Within r²SCAN, LaBiO3 in C2/m, monoclinic is found to have a net spin moment of 0.00 μB/atom.

Within r²SCAN, TaNiIn in F-43m is found to have a net spin moment of 0.00 μB/atom.

Within r²SCAN, RbFeO3 in Pnma, orthorhombic is found to have a net spin moment of 0.00 μB/atom.

PoS in Cccm, orthorhombic was studied in r2SCAN+rVV10, where its net spin moment equals 0.00 μB/atom.

Within r²SCAN, TmCu3I3Br3 in P-31m, trigonal (remark: 4f moments left out) is found to have a net spin moment of 0.00 μB/atom.

reidite (ZrSiO4) in I41/a, tetragonal was studied in HSE06, where its net spin moment equals 0.00 μB/atom.

Cr2Sn3O8(P2O7)2 in P-1 was studied in r2SCAN+rVV10, where its net spin moment equals 0.00 μB/atom.

TlCl3 in C2/m, monoclinic was studied in r2SCAN+rVV10, where its net spin moment equals 0.00 μB/atom.

ScHf4Ir2Cu3Sn5 in C2, monoclinic was studied in r²SCAN, where its net spin moment equals 0.00 μB/atom.

CsRb3V4F12 in P63/mmc was studied in HSE06, where its net spin moment equals 0.00 μB/atom.

Within r²SCAN, TiNbN2 in P63/mmc, hexagonal (remark: the magnetic order is undecided) is found to have a net spin moment of 0.00 μB/atom.

Within r2SCAN+rVV10, double perovskite Cs2NaBiBr6 is found to have a net spin moment of 0.00 μB/atom.